Calculated properties

We ran DFT (PBE) on W2NbGeSi5 in Cm and found that its mean distance d_avg of the 10 nearest atoms from the Nb site is 2.684 Å.
When ordered Zr0.5Ti0.5Nb2Si6 in P2 is calculated with DFT (r2SCAN), the mean distance d_avg of the 10 nearest atoms from the Nb site is 2.717 Å.
We ran DFT (PBE) on NbW3Si8 in C2/m and found that its mean distance d_avg of the 10 nearest atoms from the Nb site is 2.664 Å.